compound	symmetry	case	functional	remark	result
tetragonal Sc2FeIn(1 1 0) surface	#123	6.7-Å-thick slab	PBEsol	-	average DOS within approximately ±0.2 eV of the Fermi level 1.346 states/eV per atom; spin polarisation of the electronic states near the Fermi level -30.41 %; maximum atom-resolved spin moment 1.694 μB
Sc4Co2Cu	R-3m	(10-11) surface, 11.2 Å film	PBEsol	-	average DOS within approximately ±0.2 eV of the Fermi level 0.838 states/eV per atom
tetragonal Ir4Zn5	#139	-	HSE06	-	average DOS within approximately ±0.2 eV of the Fermi level 0.409 states/eV per atom
hexagonal La3CoGa3Sn2(10-10) surface	#189	12.8-Å-thick slab	PBEsol	-	average DOS within approximately ±0.2 eV of the Fermi level 0.688 states/eV per atom
orthorhombic Ta11W(0 1 0) surface	#65	6.9-Å-thick slab	HISS	-	average DOS within approximately ±0.2 eV of the Fermi level 0.971 states/eV per atom
tetragonal LaAuZn2In	#119	-	PBEsol	-	average DOS within approximately ±0.2 eV of the Fermi level 0.692 states/eV per atom; isotropic shear modulus μ (Hill approximation) 27.25 GPa; isotropic Young's modulus in the Voigt–Reuss–Hill (VRH) scheme 73.90 GPa; C11 102.2 GPa; C12 69.30 GPa; C13 78.94 GPa
tetragonal YAuCuSi2(1 0 0) surface	#119	6.1-Å-thick slab	HSE06	doubtful	average DOS within approximately ±0.2 eV of the Fermi level 0.351 states/eV per atom
trigonal NiPtBi2(11-20) surface	#164	8.5-Å-thick slab	HSE06	-	average DOS within approximately ±0.2 eV of the Fermi level 0.331 states/eV per atom
hexagonal NbRuGe(11-20) surface	#187	8.5-Å-thick slab	MGGAC	-	average DOS within approximately ±0.2 eV of the Fermi level 0.779 states/eV per atom
orthorhombic Zr2Ta2MoC5(0 1 0) surface	#44	9.0-Å-thick slab	r2SCAN+rVV10	-	average DOS within approximately ±0.2 eV of the Fermi level 0.310 states/eV per atom
cubic PdIn2(1 1 1) surface	#225	14.7-Å-thick slab	r2SCAN+D3(BJ)	-	average DOS within approximately ±0.2 eV of the Fermi level 0.361 states/eV per atom
tetragonal VWPd4(1 0 1) surface	#123	10.6-Å-thick slab	HSE06	-	average DOS within approximately ±0.2 eV of the Fermi level 0.474 states/eV per atom; spin polarisation of the electronic states near the Fermi level 11.40 %; maximum atom-resolved spin moment 2.218 μB